Simulation summary

Compound, Space group, Case, Method, Remark, Result
wurtzite GaN, P63mc, "interstitial H next to interstitial H, in its lowest form at each charge", r2SCAN, the pair may not be bound; not checked against measurements, "lowest principal elastic dipole moment at charge +2 and EF = Ev (positive sign: defect expands the lattice) 12.7 eV; elastic dipole P_mid (intermediate eigenvalue, positive for outward expansion of the crystal), charge +2, EF = VBM 16.8 eV; largest principal value of the elastic dipole tensor in charge state +2 with the Fermi level at the VBM (positive for lattice expansion) 17.4 eV"
H-covered Si(110), -, "band of the bend of GeH bonded to Ge and two Si (4 modes per cell) at the reacting site before the step H* + H* → H2(g) (at two bonded surface atoms (Ge-H and Ge-H)), 1.3 nm² cell", PBEsol, "not checked against measurements; rough, from few k-points", IR intensity per cell summed over both in-plane directions 1000 km/mol
"amorphous multicomponent oxide with In, Ga and Zn cations in a mole ratio of 1:4:1", -, "O atom (bonded to 1 Ga and 2 Zn; 3.67 Å from the defect) at interstitial H (charge +1; as a hydroxyl; nearest metals Ga at 2.5 Å, In at 2.7 Å, Ga at 2.8 Å, In at 3.1 Å and Ga at 3.2 Å)", HSE06 on r²SCAN geometries, such values missed their lab check; a learned potential made the glass, ¹⁷O QCC (C_Q) 5.53 MHz
"a-InGaZnO₄ (low density, 4.75 g/cc)", -, "O atom (bonded to 2 In and 1 Ga; to 2 In, 1 Ga and 1 Zn without the defect; 3.17 Å from the defect) at an O vacancy holding one H (charge +1; as H on metal; the missing O was bonded to 2 Ga and 1 Zn; nearest metals Zn at 2.0 Å, Ga at 2.5 Å, Ga at 3.3 Å, In at 3.6 Å and In at 3.7 Å)", r2SCAN, "not checked against measurements; a learned potential made the glass; includes a lasting rearrangement of the glass; without the cell's charged background, about 0.2 eV higher per unit of positive charge; with the core hole its sign may differ", "O 1s XPS binding energy shift (initial-state approximation) referenced to the mean of all O sites in the defect-free film 0.52 eV; ΔEB(O 1s, initial state) with respect to the same site in the defect-free cell -0.33 eV"